First-principles data

r2SCAN run on AgRhS2 in P2_1/m finished: enthalpy of formation = -0.47 eV atom⁻¹
r2SCAN + spin-orbit coupling run on Sc2Rh5GeB2 in P4/mbm, conduction electrons (remark: The undoped crystal's own electrons and holes change the coefficient by 10 μV/K or more up to 10²¹ per cm³ at 300 K, up to 10²¹ at 600 K and up to 10²¹ at 900 K, and the second set's often at heavier doping and lower temperature too. Those values hang on the overlap, and on giving electrons and holes the same relaxation time. r2SCAN can close a real gap. HSE06 gives these bands no gap) finished: thermopower at 300 K for a doping level of 1e+18 cm⁻³ = -13 μV/K, thermopower at 300 K for a doping level of 1e+19 cm⁻³ = -13 μV/K, thermopower at 300 K for a doping level of 1e+20 cm⁻³ = -13 μV/K, thermopower at 300 K for a doping level of 1e+21 cm⁻³ = -11 μV/K